Q: What does r2SCAN+D3(BJ)-ATM give for monoclinic Sc4GeO8 (C2/m) (remark: doubtful)?
A: The hole effective mass (harmonic mean over directions) is 6.582 m_e.

Q: What does r²SCAN give for orthorhombic Cd2KF5 (Immm) (remark: doubtful)?
A: The hole effective mass (harmonic mean over directions) is 7.053 m_e.

Task: estimate the vdW-DF-cx result for tetragonal AlZn2AgSe4 (I-42m).
Answer: hole effective mass (harmonic mean over directions) 0.311 m_e

Task: estimate the MS-B86bl result for rhombohedral LiNaRbAsCl6 (R3) (remark: doubtful).
Answer: hole effective mass (harmonic mean over directions) 6.399 m_e

Q: What does vdW-DF2 give for monoclinic SnAgYTe3 (P2_1/m)?
A: The hole effective mass (harmonic mean over directions) is 0.414 m_e.

Task: estimate the r²SCAN result for K2SrZn2Se2S2 (Cm).
Answer: hole effective mass (harmonic mean over directions) 0.876 m_e and ΔH_mix relative to K2SrZn2S4 (C2/m) and K2SrZn2Se4 (C2/m) 4.614 meV/atom

Task: estimate the LDA (VWN) result for tetragonal CaSrBa2O4 (P4/mmm) (remark: doubtful).
Answer: hole effective mass (harmonic mean over directions) 0.851 m_e

Task: estimate the WC result for Ag2AlGaCl2Br6 (P1).
Answer: hole effective mass (harmonic mean over directions) 2.314 m_e

Q: What does r2SCAN-L give for CdGa2SnO6 (C2/c) (remark: doubtful)?
A: The hole effective mass (harmonic mean over directions) is 3.077 m_e.

Q: What does HSE12 give for ZrTi3Pd4In2Sb2 (C2)?
A: The hole effective mass (harmonic mean over directions) is 0.729 m_e.

Q: What does PBEsol give for monoclinic Zn4Cd2Mg2Te3Se5 (Pm)?
A: The hole effective mass (harmonic mean over directions) is 0.247 m_e and the ΔH_mix relative to MgCdZn2Te4 (R3m) and MgCdZn2Se4 (R3m) is 31.98 meV/atom.

Q: What does SCAN+rVV10 give for orthorhombic InAlCdO4 (Imma) (remark: doubtful)?
A: The hole effective mass (harmonic mean over directions) is 1.421 m_e.